Simulation summary

When amorphous Hf0.67Sc0.28Al0.05OxNy (N/(N+O) = 0.5) is calculated with r2SCAN+rVV10 (remark: a learned potential made the glass), the Cahill-Pohl minimum thermal conductivity at 300 K is 0.94 W/(m K), the Cahill-Pohl minimum thermal conductivity at high temperature is 1.1 W/(m K), the longitudinal speed of sound is 5.19 km/s and the transverse speed of sound is 2.64 km/s.
When amorphous Si53N26H13O8 at 2.185 g/cm³ is calculated with r2SCAN+rVV10 (remark: a learned potential made the glass), the Cahill-Pohl minimum thermal conductivity at 300 K is 1.2 W/(m K), the Cahill-Pohl minimum thermal conductivity at high temperature is 1.4 W/(m K), the longitudinal speed of sound is 7.17 km/s and the transverse speed of sound is 4.29 km/s.
We ran r2SCAN+rVV10 on amorphous Ge0.25Se0.75 (remark: a learned potential made the glass; its conductivities tend to be high) and found that its Cahill-Pohl minimum thermal conductivity at 300 K is 0.25 W/(m K), its Cahill-Pohl minimum thermal conductivity at high temperature is 0.25 W/(m K), its longitudinal speed of sound is 2.16 km/s and its transverse speed of sound is 1.17 km/s.
We ran r2SCAN+rVV10 on amorphous S34Sb19Te47 (remark: a learned potential made the glass; its conductivities tend to be high) and found that its Cahill-Pohl minimum thermal conductivity at 300 K is 0.24 W/(m K), its Cahill-Pohl minimum thermal conductivity at high temperature is 0.24 W/(m K), its longitudinal speed of sound is 2.18 km/s and its transverse speed of sound is 1.11 km/s.
We ran r2SCAN+rVV10 on amorphous Al0.75Hf0.25OxNy (N/(N+O) = 0.12) (remark: a learned potential made the glass) and found that its Cahill-Pohl minimum thermal conductivity at 300 K is 1.2 W/(m K), its Cahill-Pohl minimum thermal conductivity at high temperature is 1.5 W/(m K), its longitudinal speed of sound is 6.60 km/s and its transverse speed of sound is 3.52 km/s.
We ran r2SCAN+rVV10 on amorphous Ge32Se39Te29 (remark: a learned potential made the glass; its conductivities tend to be high) and found that its Cahill-Pohl minimum thermal conductivity at 300 K is 0.26 W/(m K), its Cahill-Pohl minimum thermal conductivity at high temperature is 0.26 W/(m K), its longitudinal speed of sound is 2.24 km/s and its transverse speed of sound is 1.23 km/s.
When amorphous Zn0.5In0.31W0.19O1.535 is calculated with r2SCAN+rVV10 (remark: a learned potential made the glass), the Cahill-Pohl minimum thermal conductivity at 300 K is 0.79 W/(m K), the Cahill-Pohl minimum thermal conductivity at high temperature is 0.86 W/(m K), the longitudinal speed of sound is 4.25 km/s and the transverse speed of sound is 2.17 km/s.
When amorphous Si0.77K0.14Mg0.09O1.7 is calculated with r2SCAN+rVV10 (remark: a learned potential made the glass; the cells have voids), the Cahill-Pohl minimum thermal conductivity at 300 K is 0.96 W/(m K), the Cahill-Pohl minimum thermal conductivity at high temperature is 1.1 W/(m K), the longitudinal speed of sound is 5.27 km/s and the transverse speed of sound is 3.21 km/s.
When amorphous Hf0.5La0.39Si0.11OxNy (N/(N+O) = 0.47) is calculated with r2SCAN+rVV10 (remark: a learned potential made the glass), the Cahill-Pohl minimum thermal conductivity at 300 K is 0.78 W/(m K), the Cahill-Pohl minimum thermal conductivity at high temperature is 0.85 W/(m K), the longitudinal speed of sound is 4.56 km/s and the transverse speed of sound is 2.36 km/s.
We ran r2SCAN+rVV10 on amorphous Si0.75Mg0.25O1.75 (remark: a learned potential made the glass) and found that its Cahill-Pohl minimum thermal conductivity at 300 K is 1.1 W/(m K), its Cahill-Pohl minimum thermal conductivity at high temperature is 1.3 W/(m K), its longitudinal speed of sound is 6.15 km/s and its transverse speed of sound is 3.59 km/s.
We ran r2SCAN+rVV10 on amorphous Si0.64H0.25C0.11 (ρ = 2.160 g/cm³) (remark: a learned potential made the glass; the alloy has partly unmixed) and found that its Cahill-Pohl minimum thermal conductivity at 300 K is 1.2 W/(m K), its Cahill-Pohl minimum thermal conductivity at high temperature is 1.5 W/(m K), its longitudinal speed of sound is 7.40 km/s and its transverse speed of sound is 4.27 km/s.
We ran r2SCAN+rVV10 on amorphous Sb32Ge25Ga13S30 (remark: a learned potential made the glass; its conductivities tend to be high) and found that its Cahill-Pohl minimum thermal conductivity at 300 K is 0.44 W/(m K), its Cahill-Pohl minimum thermal conductivity at high temperature is 0.45 W/(m K), its longitudinal speed of sound is 3.35 km/s and its transverse speed of sound is 1.91 km/s.
We ran r2SCAN+rVV10 on amorphous Al76Hf15Si9 oxide (remark: a learned potential made the glass) and found that its Cahill-Pohl minimum thermal conductivity at 300 K is 1.3 W/(m K), its Cahill-Pohl minimum thermal conductivity at high temperature is 1.6 W/(m K), its longitudinal speed of sound is 6.67 km/s and its transverse speed of sound is 3.70 km/s.
We ran r2SCAN+rVV10 on amorphous Zr50Ti36Bi14 oxide (remark: a learned potential made the glass) and found that its Cahill-Pohl minimum thermal conductivity at 300 K is 1.0 W/(m K), its Cahill-Pohl minimum thermal conductivity at high temperature is 1.1 W/(m K), its longitudinal speed of sound is 5.46 km/s and its transverse speed of sound is 2.84 km/s.
We ran r2SCAN+rVV10 on amorphous Al79P21 oxide (remark: a learned potential made the glass) and found that its Cahill-Pohl minimum thermal conductivity at 300 K is 1.3 W/(m K), its Cahill-Pohl minimum thermal conductivity at high temperature is 1.6 W/(m K), its longitudinal speed of sound is 6.97 km/s and its transverse speed of sound is 3.87 km/s.
When amorphous Al0.77Ti0.14Hf0.09O1.615 is calculated with r2SCAN+rVV10 (remark: a learned potential made the glass), the Cahill-Pohl minimum thermal conductivity at 300 K is 1.4 W/(m K), the Cahill-Pohl minimum thermal conductivity at high temperature is 1.7 W/(m K), the longitudinal speed of sound is 7.32 km/s and the transverse speed of sound is 3.93 km/s.
We ran r2SCAN+rVV10 on amorphous Sn63In37 oxide (remark: a learned potential made the glass) and found that its Cahill-Pohl minimum thermal conductivity at 300 K is 0.95 W/(m K), its Cahill-Pohl minimum thermal conductivity at high temperature is 1.1 W/(m K), its longitudinal speed of sound is 5.18 km/s and its transverse speed of sound is 2.66 km/s.
We ran r2SCAN+rVV10 on amorphous Si0.52Y0.29K0.13Ca0.06O1.6 (remark: a learned potential made the glass) and found that its Cahill-Pohl minimum thermal conductivity at 300 K is 0.93 W/(m K), its Cahill-Pohl minimum thermal conductivity at high temperature is 1.0 W/(m K), its longitudinal speed of sound is 5.37 km/s and its transverse speed of sound is 2.87 km/s.
We ran r2SCAN+rVV10 on amorphous Zr91Ta9 oxide (remark: a learned potential made the glass) and found that its Cahill-Pohl minimum thermal conductivity at 300 K is 1.1 W/(m K), its Cahill-Pohl minimum thermal conductivity at high temperature is 1.2 W/(m K), its longitudinal speed of sound is 5.82 km/s and its transverse speed of sound is 2.99 km/s.
When amorphous Si0.74N0.17H0.09 (ρ = 2.413 g/cm³) is calculated with r2SCAN+rVV10 (remark: a learned potential made the glass), the Cahill-Pohl minimum thermal conductivity at 300 K is 1.2 W/(m K), the Cahill-Pohl minimum thermal conductivity at high temperature is 1.5 W/(m K), the longitudinal speed of sound is 7.86 km/s and the transverse speed of sound is 4.52 km/s.
When amorphous Si0.666N0.332H0.002 (ρ = 2.9 g/cm³) is calculated with r2SCAN+rVV10 (remark: a learned potential made the glass), the Cahill-Pohl minimum thermal conductivity at 300 K is 1.4 W/(m K), the Cahill-Pohl minimum thermal conductivity at high temperature is 1.8 W/(m K), the longitudinal speed of sound is 8.87 km/s and the transverse speed of sound is 4.90 km/s.
When amorphous In0.37Sn0.36Zn0.27O1.545 is calculated with r2SCAN+rVV10 (remark: a learned potential made the glass), the Cahill-Pohl minimum thermal conductivity at 300 K is 0.94 W/(m K), the Cahill-Pohl minimum thermal conductivity at high temperature is 1.1 W/(m K), the longitudinal speed of sound is 5.21 km/s and the transverse speed of sound is 2.60 km/s.
We ran r2SCAN+rVV10 on amorphous Ga0.3In0.29Sn0.29Zn0.12O1.585 (remark: a learned potential made the glass) and found that its Cahill-Pohl minimum thermal conductivity at 300 K is 0.95 W/(m K), its Cahill-Pohl minimum thermal conductivity at high temperature is 1.1 W/(m K), its longitudinal speed of sound is 5.09 km/s and its transverse speed of sound is 2.59 km/s.
When amorphous La0.61Al0.39OxNy (N/(N+O) = 0.15) is calculated with r2SCAN+rVV10 (remark: a learned potential made the glass), the Cahill-Pohl minimum thermal conductivity at 300 K is 0.83 W/(m K), the Cahill-Pohl minimum thermal conductivity at high temperature is 0.92 W/(m K), the longitudinal speed of sound is 5.03 km/s and the transverse speed of sound is 2.58 km/s.
When amorphous Zr0.48Ta0.25Si0.16Y0.11O2.07 is calculated with r2SCAN+rVV10 (remark: a learned potential made the glass), the Cahill-Pohl minimum thermal conductivity at 300 K is 0.94 W/(m K), the Cahill-Pohl minimum thermal conductivity at high temperature is 1.0 W/(m K), the longitudinal speed of sound is 5.03 km/s and the transverse speed of sound is 2.68 km/s.
When amorphous Ge23Si6Sn14Te57 is calculated with r2SCAN+rVV10 (remark: a learned potential made the glass; its conductivities tend to be high), the Cahill-Pohl minimum thermal conductivity at 300 K is 0.27 W/(m K), the Cahill-Pohl minimum thermal conductivity at high temperature is 0.28 W/(m K), the longitudinal speed of sound is 2.44 km/s and the transverse speed of sound is 1.33 km/s.
When amorphous Hf46Si36Zr18 oxide is calculated with r2SCAN+rVV10 (remark: a learned potential made the glass), the Cahill-Pohl minimum thermal conductivity at 300 K is 0.91 W/(m K), the Cahill-Pohl minimum thermal conductivity at high temperature is 1.0 W/(m K), the longitudinal speed of sound is 4.83 km/s and the transverse speed of sound is 2.58 km/s.
We ran r2SCAN+rVV10 on amorphous Hf0.7Si0.3O2 (remark: a learned potential made the glass) and found that its Cahill-Pohl minimum thermal conductivity at 300 K is 0.92 W/(m K), its Cahill-Pohl minimum thermal conductivity at high temperature is 1.0 W/(m K), its longitudinal speed of sound is 4.78 km/s and its transverse speed of sound is 2.59 km/s.
We ran r2SCAN+rVV10 on amorphous Ge37Sb19Se44 (remark: a learned potential made the glass; its conductivities tend to be high) and found that its Cahill-Pohl minimum thermal conductivity at 300 K is 0.34 W/(m K), its Cahill-Pohl minimum thermal conductivity at high temperature is 0.35 W/(m K), its longitudinal speed of sound is 2.74 km/s and its transverse speed of sound is 1.52 km/s.
We ran r2SCAN+rVV10 on amorphous Ge43Si19Te38 (remark: a learned potential made the glass; its conductivities tend to be high) and found that its Cahill-Pohl minimum thermal conductivity at 300 K is 0.40 W/(m K), its Cahill-Pohl minimum thermal conductivity at high temperature is 0.41 W/(m K), its longitudinal speed of sound is 3.21 km/s and its transverse speed of sound is 1.85 km/s.
We ran r2SCAN+rVV10 on amorphous Ta0.72Si0.28O2.36 (remark: a learned potential made the glass) and found that its Cahill-Pohl minimum thermal conductivity at 300 K is 0.75 W/(m K), its Cahill-Pohl minimum thermal conductivity at high temperature is 0.80 W/(m K), its longitudinal speed of sound is 4.00 km/s and its transverse speed of sound is 2.31 km/s.
When amorphous Si0.78Al0.22OxNy (N/(N+O) = 0.6) is calculated with r2SCAN+rVV10 (remark: a learned potential made the glass), the Cahill-Pohl minimum thermal conductivity at 300 K is 1.5 W/(m K), the Cahill-Pohl minimum thermal conductivity at high temperature is 2.0 W/(m K), the longitudinal speed of sound is 8.60 km/s and the transverse speed of sound is 4.95 km/s.